Simulation summary

CF adsorbed on bare Co(0001), coverage 1.19 per nm², intact | r²SCAN+rVV10 | shortest bond from adsorbate C to surface Co 1.87 Å | largest change in C-F bond length on adsorption 0.041 Å
CHCC* on Al/Co-terminated CoAl(110) | rev-vdW-DF2 | shortest bond from adsorbate C to surface Co 1.85 Å | shortest bond from adsorbate C to surface Al 2.06 Å | longest C-C bond length within the adsorbate 1.38 Å | C-H bond length within the adsorbate 1.10 Å
CH3NCH adsorbed on Co/Si-terminated CoSi(100) | rev-vdW-DF2 | shortest bond from adsorbate C to surface Co 1.86 Å | shortest bond from adsorbate N to surface Si 1.84 Å | longest C-H bond length within the adsorbate 1.11 Å | longest C-N bond length within the adsorbate 1.45 Å
benzene adsorbed on bare CoSi2(111), ending in a Si-Co-Si trilayer, intact molecule, surface coverage 0.91 nm^-2 | r²SCAN+rVV10 | shortest bond from adsorbate C to surface Co 2.14 Å | shortest bond from adsorbate C to surface Si 2.07 Å | largest change in C-C bond length on adsorption 0.147 Å